{"compound": "ZrCo5", "space_group": "F-43m", "system": "neutral Co-on-Zr antisite, 24-atom cell", "method": "PBEsol", "N(E) within ~0.4 eV of E_F [states/eV per atom]": 1.327, "spin polarisation in the vicinity of the Fermi level [%]": -65.37, "net spin magnetization integrated over the cell [μ_B]": 30.46, "largest atomic spin magnetic moment [μ_B]": 1.750}
{"compound": "Ti3GaC", "space_group": "Cmcm, #63", "method": "AM05", "N(E) within ~0.4 eV of E_F [states/eV per atom]": 0.693}
{"compound": "GaB5P6", "space_group": "P3m1", "method": "SCAN", "N(E) within ~0.4 eV of E_F [states/eV per atom]": 0.072}
{"compound": "TiMo2Se6", "space_group": "P3m1", "system": "neutral Mo vacancy (site 1 of 2), 36-atom cell", "method": "r2SCAN", "N(E) within ~0.4 eV of E_F [states/eV per atom]": 0.394}
{"compound": "MgY3N", "space_group": "Pm-3m, #221", "system": "neutral vacant Mg site (VMg), 40-atom cell", "method": "r²SCAN-L", "N(E) within ~0.4 eV of E_F [states/eV per atom]": 0.821}
{"compound": "ScFe5Ga7", "space_group": "Cm, #8", "system": "neutral vacant Fe site (VFe) (next to 4 Fe and 6 Ga), 26-atom cell", "method": "PBEsol", "N(E) within ~0.4 eV of E_F [states/eV per atom]": 0.618, "spin polarisation in the vicinity of the Fermi level [%]": -21.49, "net spin magnetization integrated over the cell [μ_B]": 14.16, "largest atomic spin magnetic moment [μ_B]": 2.134}
{"compound": "Hf4NiSi", "space_group": "I422, #97", "system": "Au atom occupying a Ni lattice site (AuNi), 1 in 4", "method": "PBEsol", "remark": "doubtful: the average over energy may be far from the value at the Fermi level itself, and can even change the other way", "N(E) within ~0.4 eV of E_F [states/eV per atom]": 1.051}
{"compound": "LaAuCu4", "space_group": "F-43m, #216", "system": "neutral vacant La site (VLa), 24-atom cell", "method": "HSE06", "N(E) within ~0.4 eV of E_F [states/eV per atom]": 0.390}
{"compound": "MgSc4RuGa2", "space_group": "R-3m, #166", "system": "neutral Ga on the Ru site (GaRu), 32-atom cell", "method": "HISS", "N(E) within ~0.4 eV of E_F [states/eV per atom]": 0.300}
{"compound": "CoNi3Al4", "space_group": "Pmmm, #47", "system": "Cd atom occupying an Al lattice site (CdAl) (next to 4 Co and 4 Ni), 1 in 16", "method": "OFR2", "N(E) within ~0.4 eV of E_F [states/eV per atom]": 0.530}
{"compound": "Zr4ZnGa", "space_group": "P4/mcc, #124", "method": "PBEsol", "N(E) within ~0.4 eV of E_F [states/eV per atom]": 1.130}
{"compound": "Co3Ag3Cu", "space_group": "R3m, #160", "method": "PBEsol", "N(E) within ~0.4 eV of E_F [states/eV per atom]": 0.775, "spin polarisation in the vicinity of the Fermi level [%]": -60.85, "largest atomic spin magnetic moment [μ_B]": 1.763}